{"formula": "Zr2Al3", "sg": "Fdd2, orthorhombic", "xc": "vdW-DF3-opt1", "density of states within about 0.4 eV of the Fermi level [states/eV per atom]": 0.603}
{"formula": "HfTiZr2Ta4Ge4", "sg": "P4mm, tetragonal", "case": "1 + 1 superlattice", "xc": "LDA", "density of states within about 0.4 eV of the Fermi level [states/eV per atom]": 0.551}
{"formula": "Zr2PtCo3Si4", "sg": "P-4m2, tetragonal", "xc": "HISS", "density of states within about 0.4 eV of the Fermi level [states/eV per atom]": 0.283}
{"formula": "Sc3Pt2", "sg": "P-3m1", "xc": "HSE06", "density of states within about 0.4 eV of the Fermi level [states/eV per atom]": 0.442}
{"formula": "NbNi", "sg": "Pmma, orthorhombic", "xc": "PBEsol", "density of states within about 0.4 eV of the Fermi level [states/eV per atom]": 0.978}
{"formula": "TiFeIrGa", "sg": "F-43m", "xc": "WC", "density of states within about 0.4 eV of the Fermi level [states/eV per atom]": 0.346}
{"formula": "CuSiAsTe", "sg": "R3m, rhombohedral", "xc": "WC", "density of states within about 0.4 eV of the Fermi level [states/eV per atom]": 0.304}
{"formula": "W6SnPb", "sg": "F4132", "case": "2 + 2 superlattice", "xc": "r²SCAN", "density of states within about 0.4 eV of the Fermi level [states/eV per atom]": 0.492}
{"formula": "Y6ZnCdN2", "sg": "P4/mmm, tetragonal", "case": "1 + 1 superlattice", "xc": "r²SCAN-L", "density of states within about 0.4 eV of the Fermi level [states/eV per atom]": 0.929}
{"formula": "Ga3AsSb2", "sg": "F222, orthorhombic", "xc": "r²SCAN+SOC", "density of states within about 0.4 eV of the Fermi level [states/eV per atom]": 0.362}
{"formula": "BaGa3Ge", "sg": "I4mm, tetragonal", "xc": "BEEF-vdW", "density of states within about 0.4 eV of the Fermi level [states/eV per atom]": 0.318}
{"formula": "niobium diselenide (NbSe2)", "sg": "P63mc, hexagonal", "xc": "rev-vdW-DF2", "density of states within about 0.4 eV of the Fermi level [states/eV per atom]": 0.541}
{"formula": "CoPdNi2", "sg": "R-3m, rhombohedral", "xc": "vdW-DF-cx", "density of states within about 0.4 eV of the Fermi level [states/eV per atom]": 1.259, "spin polarisation near the Fermi level [%]": -60.02, "largest spin moment on one atom [μB]": 1.727}
{"formula": "MnCoFe2Al8", "sg": "P4/mmm, tetragonal", "case": "1 + 1 superlattice", "xc": "r²SCAN+SOC", "density of states within about 0.4 eV of the Fermi level [states/eV per atom]": 0.245, "largest spin moment on one atom [μB]": 2.480, "largest orbital moment on one atom, in size [μB]": 0.029}
{"formula": "Mg4ZnSiAl4", "sg": "Pmmm", "case": "1 + 1 superlattice", "xc": "WC", "remark": "doubtful", "density of states within about 0.4 eV of the Fermi level [states/eV per atom]": 0.373}
{"formula": "Sc3BiSeS", "sg": "Pmmm, orthorhombic", "case": "1 + 1 superlattice", "xc": "r²SCAN", "density of states within about 0.4 eV of the Fermi level [states/eV per atom]": 0.536}